{"compound": "1T-S₂Zr", "method": "r2SCAN+D4", "formation energy [eV per atom]": -1.80, "expt.": "formation enthalpy = -135.3 kcal/mol, or -1.956 eV/atom (298 K)"}
{"compound": "triclinic BaI₄O₁₂Pd", "space_group": "P1", "method": "MS2", "formation energy [eV per atom]": -0.77}
{"compound": "marcasite-type RuP2", "space_group": "Pnnm", "method": "revPBE+D3", "formation energy [eV per atom]": -0.74}
{"compound": "PbCl2-type ThS2", "space_group": "Pnma", "method": "r2SCAN+D4", "formation energy [eV per atom]": -2.34, "expt.": "formation enthalpy = -626.3 kJ/mol (298 K)"}